crystal  system  method  remark  net charge on Ga from ground-state IAO population analysis [e]
Al₂SiO₅ on (0001)-oriented GaN  Ga atom (bonded to 3 N at 1.87 to 1.89 Å and 1 H at 1.95 Å; bonded to the added H; 3.4 Å into the GaN from the interface at the N face (000-1) of GaN) at interstitial H (charge +1; 5.4 Å into the GaN from the interface at the N face (000-1) of GaN) in a stack  HSE  one small model of the interface  0.86
Al₂O₃ on (0001)-oriented Al₀.₂₅Ga₀.₇₅N  Ga atom (bonded to 3 N at 1.87 to 1.88 Å; 2.4 Å from the defect's centre; 3.3 Å into the Al0.25Ga0.75N from the interface at the Ga face (0001) of Al0.25Ga0.75N) at an N vacancy (charge +3; 4.0 Å into the Al0.25Ga0.75N from the interface at the Ga face (0001) of Al0.25Ga0.75N) in a stack  HSE  one small model of the interface; the glass has partly ordered  0.89